## LuPd3 (space group Pm-3m)
PET-OMAD-S (machine-learned potential) results
bulk modulus B: 153 GPa

## tetragonal AgMo3 (space group P4/mmm, no. 123)
PET-OMAD-S (machine-learned potential) results
bulk modulus B: 199 GPa

## GaAlN2 (space group P3m1), -2.4% biaxial strain in the (0001) plane
GGA-PBEsol results
bulk modulus B: 226 GPa

## trigonal CHfNNb (space group P3m1, no. 156)
GGA-PBEsol results
bulk modulus B: 291 GPa

## Hf2MoTiN4 (space group I4/mmm)
PET-OMat-S (machine-learned potential) results
bulk modulus B: 272 GPa

## Al2PAs (space group R-3m)
r²SCAN results
bulk modulus B: 99 GPa

## WGeTi (space group I4mm)
SevenNet-l3i5 (machine-learned potential) results
bulk modulus B: 200 GPa

## ZrMoNb2N4 (space group P-6m2)
PET-OMAD-S (machine-learned potential) results
bulk modulus B: 288 GPa

## trigonal CHfN2Ti2 (space group P-3m1, no. 164)
r²SCAN results
bulk modulus B: 254 GPa

## hexagonal Cu2Na (space group P6/mmm, no. 191)
r²SCAN results
bulk modulus B: 34 GPa

## zinc blende boron arsenide
GGA-PBEsol results
bulk modulus B: 139 GPa
measured: bulk modulus = 148 GPa (cubic)

## zinc blende ZnSe (space group F-43m, no. 216)
GGA-PBEsol results
bulk modulus B: 66 GPa
measured: bulk modulus = 62 GPa (zincblende, ultrasonic)

## tetragonal AlAsGa2P2 (space group I-4m2, no. 119)
LDA results
bulk modulus B: 86 GPa

## trigonal AlBaGeH (space group P3m1, no. 156), under an applied pressure of 4 GPa
GGA-PBEsol results
bulk modulus B: 67 GPa

## CaF2 (space group Fm-3m), at 8 GPa
GGA-PBEsol results
bulk modulus B: 122 GPa
measured: CaF2 (fluorite, Fm-3m) at ambient pressure: bulk modulus = 83 GPa

## rhombohedral AsCa2Cl (space group R-3m, no. 166)
PBEsol+D3 results
bulk modulus B: 39 GPa